First-principles data

1. interstitial H in amorphous InGaZnO4, mean over sites: r2SCAN (remark: a learned potential made the glass; not checked against measurements; the RPA puts such levels lower in energy; some of its traps are shallow in r2SCAN, and may ionise in a larger cell) transition level below conduction band (+1/-1) -0.88 eV, transition level below conduction band (+1/-1, after any downhill hop at each charge) -0.89 eV